a-InGaZnO4, O atom (neighbours Ga at 1.86 Å (which has 4 O), Zn at 1.91 Å (4 O), Zn at 2.10 Å (5 O), Ga at 2.29 Å (5 O); 2.37 Å from the defect) at an O vacancy (charge +2; the missing O was bonded to 2 In, 1 Ga and 1 Zn; nearest metals Ga at 2.2 Å, Zn at 2.4 Å, In at 2.4 Å, In at 3.0 Å and Zn at 3.4 Å); HSE06 ΔSCF on r²SCAN geometries (remark: not checked against measurements; a learned potential made the glass; without the cell's charged background, about 0.2 eV higher per unit of positive charge); O 1s XPS binding energy shift vs. the mean over O atoms in the defect-free film 0.26 eV